DFT results

Task: estimate the HSEsol result for ordered Mg0.25Zn0.75Se [#121].
Answer: net magnetization 0.00 μ_B/atom

Task: estimate the DFT-r2SCAN result for half-Heusler VFeSb.
Answer: net magnetization 0.00 μ_B/atom

Task: estimate the DFT-r2SCAN result for KPd2Hg3 [#63].
Answer: net magnetization 0.00 μ_B/atom

Q: What does DFT-r2SCAN give for YScFe4 [#216]?
A: The net magnetization is 1.19 μ_B/atom.